Calculated properties

formula; system; theory; remark; result
non-crystalline In–Ga–Zn oxide with [In]:[Ga]:[Zn] = 3:1:2; "In atom (neighbours O at 2.14, 2.15, 2.23, 2.27, 2.28 and 2.29 Å; nearest metal In at 3.16 Å; 4.65 Å from the defect) at interstitial H (charge 0; as H on metal; nearest metals In at 2.4 Å, Zn at 2.7 Å, Zn at 2.8 Å, Zn at 3.0 Å and In at 3.1 Å)"; HSE06 on r2SCAN geometries; "a learned potential made the glass; the structure isn't a minimum in HSE06; this form is never the stable one in HSE06"; "s-channel spin population in the atom's projector augmented-wave sphere 0.001 electrons; np↑ − np↓ within the atomic PAW sphere 0.002 electrons; atomic d spin population ρd within the PAW radius 0.001 electrons"
amorphous phase of InGaZnO4 (270 K/ps quench); "H atom (neighbours Zn at 1.79 Å (which has 4 O), In at 2.06 Å (4 O); nearest O at 2.43 and 2.52 Å) with the most spin in its sphere at interstitial H (charge 0; as H on metal; nearest metals Zn at 1.8 Å, In at 2.1 Å, In at 2.7 Å, Ga at 3.2 Å and In at 3.5 Å)"; LAK on r2SCAN geometries; "a learned potential made the glass; the structure isn't a minimum in HSE06; this form is never the stable one in HSE06"; s-channel spin population in the atom's projector augmented-wave sphere 0.170 electrons
non-crystalline In-Zn oxide of metal composition In:Zn = 1:3; "Zn atom (neighbours O at 1.90, 1.95 and 2.03 Å; nearest metal Zn at 2.66 Å; 2.04 Å from the defect) at an O vacancy (charge +1; the missing O was bonded to 1 In and 3 Zn; nearest metals Zn at 2.0 Å, Zn at 2.2 Å, In at 2.4 Å, Zn at 2.8 Å and Zn at 3.4 Å)"; LAK on r2SCAN geometries; "a learned potential made the glass; it may ionize in a larger cell; this form is never the stable one in HSE06"; "s-channel spin population in the atom's projector augmented-wave sphere 0.022 electrons; np↑ − np↓ within the atomic PAW sphere 0.024 electrons; atomic d spin population ρd within the PAW radius 0.029 electrons"
non-crystalline Ga-Zn oxide of metal composition Ga:Zn = 2:1; "O atom (neighbours Ga at 1.88 Å (which has 3 O), Ga at 1.89 Å (4 O), Zn at 2.09 Å (4 O); 3.22 Å from the defect) at an O vacancy (charge +1; the missing O was bonded to 2 Ga and 1 Zn; nearest metals Ga at 1.9 Å, Zn at 2.3 Å, Ga at 2.4 Å, Ga at 2.9 Å and Ga at 3.3 Å)"; LAK on r2SCAN geometries; "a learned potential made the glass; this form is never the stable one in HSE06"; "s-channel spin population in the atom's projector augmented-wave sphere 0.003 electrons; np↑ − np↓ within the atomic PAW sphere 0.052 electrons"
amorphous In-Ga-Zn oxide (In:Ga:Zn = 1:2:1); "Zn atom (neighbours O at 1.95, 2.03 and 2.04 Å; H at 1.73 Å; nearest metal Zn at 2.81 Å; 1.73 Å from the defect) at an O vacancy holding one H (charge 0; as H on metal; the missing O was bonded to 1 In and 2 Zn; nearest metals Zn at 1.8 Å, Zn at 1.8 Å, In at 2.6 Å, Ga at 3.3 Å and Ga at 3.7 Å)"; r2SCAN; "a learned potential made the glass; this form is never the stable one in HSE06"; "s-channel spin population in the atom's projector augmented-wave sphere -0.002 electrons; np↑ − np↓ within the atomic PAW sphere 0.001 electrons; atomic d spin population ρd within the PAW radius 0.006 electrons"
non-crystalline In–Ga–Zn oxide with [In]:[Ga]:[Zn] = 5:1:6; "In atom (neighbours O at 2.01, 2.08, 2.18, 2.23 and 2.24 Å; nearest metal Zn at 2.93 Å; 5.02 Å from the defect) at an O vacancy (charge +1; the missing O was bonded to 1 In, 1 Ga and 2 Zn; nearest metals Zn at 1.8 Å, Zn at 1.8 Å, In at 2.6 Å, Ga at 2.9 Å and Zn at 3.5 Å)"; LAK on r2SCAN geometries; "a learned potential made the glass; it may ionize in a larger cell; this form is never the stable one in HSE06"; "s-channel spin population in the atom's projector augmented-wave sphere 0.003 electrons; np↑ − np↓ within the atomic PAW sphere 0.002 electrons; atomic d spin population ρd within the PAW radius 0.001 electrons"
non-crystalline In–Ga–Zn oxide with [In]:[Ga]:[Zn] = 1:3:2; "In atom (neighbours O at 2.13, 2.17, 2.28, 2.29 and 2.30 Å; nearest metal Ga at 3.08 Å; 1.85 Å from the defect) with the most spin in its sphere at an O vacancy (charge +1; the missing O was bonded to 2 In and 2 Zn; nearest metals In at 1.9 Å, In at 2.3 Å, Zn at 2.3 Å, Zn at 2.4 Å and Zn at 3.4 Å)"; LAK on r2SCAN geometries; "a learned potential made the glass; this form is never the stable one in HSE06"; "s-channel spin population in the atom's projector augmented-wave sphere 0.128 electrons; np↑ − np↓ within the atomic PAW sphere 0.064 electrons; atomic d spin population ρd within the PAW radius -0.001 electrons"
non-crystalline In–Ga–Zn oxide with [In]:[Ga]:[Zn] = 1:4:1; "O atom (neighbours Ga at 1.87 Å (which has 4 O), Ga at 1.87 Å (4 O), Ga at 2.00 Å (4 O); 4.96 Å from the defect) at an O vacancy holding one H (charge 0; as H on metal; the missing O was bonded to 1 In, 2 Ga and 1 Zn; nearest metals Ga at 1.8 Å, Zn at 2.1 Å, In at 2.3 Å, Ga at 2.5 Å and Ga at 3.5 Å)"; r2SCAN; "a learned potential made the glass; it may ionize in a larger cell; this form is never the stable one in HSE06"; "s-channel spin population in the atom's projector augmented-wave sphere 0.014 electrons; np↑ − np↓ within the atomic PAW sphere 0.033 electrons"
non-crystalline Ga-Zn oxide of metal composition Ga:Zn = 1:5; "Zn atom (neighbours O at 1.92, 1.98, 2.01, 2.22 and 2.41 Å; nearest metal Ga at 2.93 Å; 2.65 Å from the defect) at interstitial H (charge 0; as H on metal; nearest metals Zn at 1.8 Å, Zn at 1.8 Å, Zn at 2.7 Å, Zn at 2.9 Å and Zn at 2.9 Å)"; r2SCAN; "a learned potential made the glass; this form is never the stable one in HSE06"; "s-channel spin population in the atom's projector augmented-wave sphere -0.002 electrons; np↑ − np↓ within the atomic PAW sphere -0.002 electrons; atomic d spin population ρd within the PAW radius 0.000 electrons"
non-crystalline In-Ga oxide of metal composition In:Ga = 1:2; "In atom (neighbours O at 2.05, 2.05, 2.07 and 2.16 Å; nearest metal Ga at 3.15 Å; 2.72 Å from the defect) at an O vacancy (charge +1; the missing O was bonded to 2 In and 1 Ga; nearest metals Ga at 1.9 Å, In at 2.7 Å, Ga at 3.0 Å, Ga at 3.2 Å and In at 3.2 Å)"; LAK on r2SCAN geometries; "a learned potential made the glass; it may ionize in a larger cell; this form is never the stable one in HSE06"; "s-channel spin population in the atom's projector augmented-wave sphere 0.001 electrons; np↑ − np↓ within the atomic PAW sphere -0.001 electrons; atomic d spin population ρd within the PAW radius 0.001 electrons"
non-crystalline Ga-Zn oxide of metal composition Ga:Zn = 1:2; "Ga atom (neighbours O at 1.83, 1.86, 1.86 and 1.90 Å; nearest metal Ga at 3.00 Å; 2.71 Å from the defect) at interstitial H (charge 0; as H on metal; nearest metals Zn at 1.7 Å, Ga at 1.9 Å, Ga at 2.7 Å, Zn at 2.9 Å and Ga at 2.9 Å)"; LAK on r2SCAN geometries; "a learned potential made the glass; the structure isn't a minimum in HSE06; this form is never the stable one in HSE06"; "s-channel spin population in the atom's projector augmented-wave sphere -0.002 electrons; np↑ − np↓ within the atomic PAW sphere -0.002 electrons; atomic d spin population ρd within the PAW radius 0.000 electrons"
non-crystalline In–Ga–Zn oxide with [In]:[Ga]:[Zn] = 1:3:6; "O atom (neighbours Ga at 1.87 Å (which has 3 O), Zn at 1.89 Å (3 O), Zn at 1.91 Å (4 O); 2.96 Å from the defect) at an O vacancy (charge +1; the missing O was bonded to 1 Ga and 3 Zn; nearest metals Zn at 1.8 Å, Ga at 1.8 Å, Zn at 2.4 Å, Zn at 2.7 Å and Zn at 3.3 Å)"; LAK on r2SCAN geometries; "a learned potential made the glass; this form is never the stable one in HSE06"; "s-channel spin population in the atom's projector augmented-wave sphere 0.006 electrons; np↑ − np↓ within the atomic PAW sphere 0.047 electrons"
non-crystalline In–Ga–Zn oxide with [In]:[Ga]:[Zn] = 10:1:1; "O atom (neighbours Ga at 1.83 Å (which has 3 O), In at 2.16 Å (5 O), In at 2.29 Å (5 O); 2.95 Å from the defect) at an O vacancy (charge +1; the missing O was bonded to 3 In and 1 Ga; nearest metals Ga at 1.9 Å, In at 2.3 Å, In at 2.5 Å, In at 2.8 Å and In at 3.5 Å)"; r2SCAN; "a learned potential made the glass; this form is never the stable one in HSE06"; "s-channel spin population in the atom's projector augmented-wave sphere 0.005 electrons; np↑ − np↓ within the atomic PAW sphere 0.062 electrons"
am-Ga2O3; "Ga atom (neighbours O at 1.81, 1.86, 1.89 and 1.90 Å; nearest metal Ga at 2.74 Å; 3.11 Å from the defect) at an O vacancy (charge +1; the missing O was bonded to 3 Ga; nearest metals Ga at 1.7 Å, Ga at 1.8 Å, Ga at 2.1 Å, Ga at 3.1 Å and Ga at 3.1 Å)"; LAK on r2SCAN geometries; "a learned potential made the glass; this form is never the stable one in HSE06"; "s-channel spin population in the atom's projector augmented-wave sphere 0.006 electrons; np↑ − np↓ within the atomic PAW sphere 0.005 electrons; atomic d spin population ρd within the PAW radius 0.001 electrons"
non-crystalline In–Ga–Zn oxide with [In]:[Ga]:[Zn] = 1:1:2; "In atom (neighbours O at 2.09, 2.16, 2.19, 2.25, 2.27 and 2.29 Å; nearest metal Zn at 3.01 Å; 4.41 Å from the defect) at an O vacancy (charge +1; the missing O was bonded to 1 Ga and 3 Zn; nearest metals Ga at 1.8 Å, Zn at 2.1 Å, Zn at 2.2 Å, Zn at 2.2 Å and In at 2.9 Å)"; HSE06 on r2SCAN geometries; "a learned potential made the glass; it may ionize in a larger cell; this form is never the stable one in HSE06"; "s-channel spin population in the atom's projector augmented-wave sphere 0.003 electrons; np↑ − np↓ within the atomic PAW sphere 0.001 electrons; atomic d spin population ρd within the PAW radius 0.000 electrons"